Computed values

compound & method & remark & log10 of the desorption rate constant in s⁻¹ (200 °C) & log10 of the desorption rate constant in s⁻¹ (300 °C) & log10 of the desorption rate constant in s⁻¹ (400 °C) \\
\hline
CO adsorbed on Mo/Si-terminated tetragonal MoSi2(110) & detailed balance with unit sticking on r²SCAN+rVV10//rev-vdW-DF2 & the same calculation in rev-vdW-DF2 missed its lab check on binding energies & -5.9 & -2.2 & 0.4 \\
Al(N(CH3)2)3 adsorbed on Al/Ir-terminated IrAl(110) & detailed balance with unit sticking on r²SCAN+rVV10//rev-vdW-DF2 & the same calculation in rev-vdW-DF2 missed its lab check on binding energies & -13.9 & -8.1 & -4.1 \\
SiH3Cl adsorbed on W(110) & detailed balance with unit sticking on optB88-vdW//rev-vdW-DF2 & the same calculation in rev-vdW-DF2 missed its lab check on binding energies; some starts fell apart, so it may be short-lived & -10.1 & -5.4 & -2.2 \\
AlFI$_2$* on Al-terminated Al$_3$Ti(110) & detailed balance with unit sticking on r²SCAN+rVV10//rev-vdW-DF2 & the same calculation in rev-vdW-DF2 missed its lab check on binding energies & -8.8 & -4.3 & -1.1 \\
SiI$_2$/TiSi(210) adsorption system (Si-terminated surface, crystal axes chosen so that b < c < a) & detailed balance with unit sticking on r²SCAN+rVV10//rev-vdW-DF2 & the same calculation in rev-vdW-DF2 missed its lab check on binding energies; a bond is so stretched that an adsorbate may be little more than its pieces & -15.4 & -9.8 & -5.9 \\
SiHCl3 adsorbed on Si-terminated NbSi2(10-12) & detailed balance with unit sticking on rev-vdW-DF2 & this method missed its lab check on binding energies; some starts fell apart, so it may be short-lived & 12.3 & 12.8 & 13.2 \\
SiCl2 adsorbed on Si-terminated Mo5Si3(110) & detailed balance with unit sticking on optB88-vdW//rev-vdW-DF2 & the same calculation in rev-vdW-DF2 missed its lab check on binding energies & -9.4 & -4.9 & -1.7 \\
CH$_3$C(CH$_2$)NH$_2$ on Al-terminated θ-CuAl$_2$(001) & detailed balance with unit sticking on RPBE//rev-vdW-DF2 & the same calculation in rev-vdW-DF2 missed its lab check on binding energies & 9.6 & 11.2 & 12.3 \\